Computed values

compound  system  theory  remark  Gibbs energy change ΔG for forming the prereaction complex from the separated reactants at 25 °C [kJ/mol]  G_rel of the product complex (25 °C, reference: infinitely separated reactants) [kJ/mol]
aqueous oxidation of the Ge-Ge bond of GeH2(GeH3)-GeH3 (a cluster model of germanium) by H2O2 with H3O⁺  3 extra explicit H2O, preassociated etchant at 1 mol/L, concerted oxidation  ωB97M-V/SMD//B3LYP-D4  this method missed its lab check  19.2  -343.9